adsorbed CH3N(CH3)CH2CHN(CH3)CH3 on Ni(111)
functional: rev-vdW-DF2
net Bader charge on the adsorbate: -0.08 e
work function change on adsorption (one adsorbate per 0.85 nm²): -1.99 eV
highest harmonic wavenumber of the adsorbate: 3020 cm-1

InGaZnO4 in a low-density amorphous state at 5.53 g/cm³, O atom (bonded to 2 In, 1 Ga and 1 Zn at 1.81 to 2.42 Å), defect-free, melt-quenched sample 5
functional: HSE06 on r²SCAN geometries
remark: such values missed their lab check; a learned potential made the glass
quadrupole coupling C_Q of ¹⁷O: 2.45 MHz

bare monoclinic ZrO2(-111), ordered monolayer of the phosphonic acid C18H39O3P (R-PO(OH)2 → RPO3H* + H*, R = octadecyl, H* on a surface anion), 2.25 molecules per nm², 1 per cell
functional: rev-vdW-DF2
remark: protons moved, so the layer isn't quite the equation's product
number of gauche bonds in the tails: 0 per cell
mean number of bonds to the surface: 3 per molecule
mean bond length from the molecule's O to the surface's Zr: 2.18 Å

bare m-HfO2(001) + 2.8 HCl(ads)/nm² in a rearranged geometry, 1.05 nm² supercell
functional: r²SCAN+rVV10
mean Bader charge before the modification (surface O bonded to 1 H of the added atoms): -1.28 e
mean Bader charge after the modification (surface O bonded to 1 H of the added atoms): -1.32 e
mean length of the intact back bonds to Hf before the modification (surface O bonded to 1 H of the added atoms): 1.975 Å
mean length of the intact back bonds to Hf after the modification (surface O bonded to 1 H of the added atoms): 2.128 Å

gadolinium–cerium co-doped tetragonal ZrO2 (P42/nmc), on 12.5% and 6.25% of cation sites respectively, with 3.12% of O sites vacant as compensation, zero pressure, one Zr26Gd4Ce2O62 SQS
functional: r²SCAN+rVV10
remark: the tetragonal cell is distorted, and is tetragonal only on average
density: 6.411 g/cm³
effective polar phonon frequency: 244 cm-1

gas-phase reaction Hf(CH3)2Cp2 + SiH(OSiH3)3 → HfH(CH3)Cp2 + Si(CH3)(OSiH3)3, second reactant: a molecular model of a hydride; surface modeled: silica
functional: PW6B95-D3(BJ)//ωB97X-D3(BJ)
remark: not checked against measurements
reaction enthalpy at 298 K: -28.5 kJ/mol

N on Se's site in free-standing monolayer 1T-HfSe2
functional: dielectric-dependent range-separated hybrid r²SCAN
remark: a shallow level, mostly set by the cell's size; depends on the cell's size; such values missed their lab check
transition level above valence band (0/-1): 0.52 eV
transition level below conduction band (0/-1): 1.54 eV
transition level relative to the vacuum level (0/-1): -5.98 eV

the reaction NH3* + F* → NH2* + HF* on Si-terminated C54-TiSi2(111)
functional: r²SCAN+rVV10//rev-vdW-DF2
remark: not checked against measurements
reaction energy (each species adsorbed separately): 0.88 eV

hydrogenated amorphous silicon carbonitride (SiCN:H) with 21% H (modelled as Si46N32C26H28), reaction Si-C + H2O → Si-OH + H-C of one molecule with one Si-C bond, lowest found in a search over such bonds
functional: r²SCAN on r²SCAN+rVV10 geometries
remark: the same calculation in r2SCAN+rVV10 missed its lab check on reaction energies; the glass is a bond-switching model; this glass's gap and easiest reactions may be those of defects
reaction energy (from the free gas and the empty glass, negative if favourable): -1.61 eV

amorphous InGaZnO_x (In/Ga/Zn molar ratio 2/1/1), O atom (bonded to 3 In and 1 Ga; 3.28 Å from the defect) at an O vacancy (charge 0; the missing O was bonded to 3 In; nearest metals In at 1.7 Å, In at 1.9 Å, In at 2.3 Å, In at 3.1 Å and Ga at 3.3 Å)
functional: DFT-r2SCAN
remark: such values missed their lab check; a learned potential made the glass
quadrupole coupling C_Q of ¹⁷O: -2.00 MHz
field-gradient asymmetry η: 0.85

antiparallel bilayer of boron phosphide on WS2 midway between AbA Ba and AbA Cb stacking, registry given bottom first, anions in caps, strained to a shared lattice constant a
functional: HSE06-D3(BJ) on r²SCAN+rVV10 geometries
remark: not checked against measurements
electrostatic potential step (vacuum above minus below): 103.7 mV

180° polarization domain wall on (31-40) in wurtzite-structure CdS, IDB* structure, kink-kink separation 3.5 cells, kink-mediated wall motion using the existing kinks, ε_biax = -3% (⊥ polar axis)
functional: DFT-r2SCAN
remark: not checked against measurements
wall energy: 144.5 mJ/m²
barrier for the whole wall to move one step: 61.7 mJ/m²
change in polarization across the wall: 117.2 μC/cm²